DFT results

Compound & Space group & Case & experimental value & Functional & WF [eV] \\
\hline
dinickel boride (Ni$_{2}$B) & I4/mcm, no. 140 & (101) surface plane, 6.4 Å thick & - & DFT-PBEsol & 4.99 \\
RhSn & P213 & (001) surface, 10.3 Å film & - & optB88-vdW & 4.64 \\
Hf$_{2}$CSi (100) & Imm2, no. 44 & 6.2 Å thick & - & DFT-PBEsol & 3.91 \\
germanium(II) telluride (GeTe) & P6$_{3}$/mmc, no. 194 & (10-10) surface plane, 14.7 Å thick & GeTe (R3m): work function 4.8 eV (2e+20 carriers per cm³, p-type, from Al-Al2O3-GeTe junction, tunnelling) & DFT-PBE & 4.18 \\
RuIr & P-6m2 & (11-20) surface, 4.1 Å film & - & BLYP & 4.57 \\
D019 Ti3In & P63/mmc & (0001) surface, 7.1 Å film & - & revPBE & 3.69 \\
RuAl2 & - & (10-10) film, about 15 Å thick ({211} on the underlying cubic axes) & - & DFT (r2SCAN) & 4.33 \\
Pb$_{3}$Na (111) & Pm-3m, no. 221 & 16.8 Å thick & - & revPBE+D3(BJ) & 3.46 \\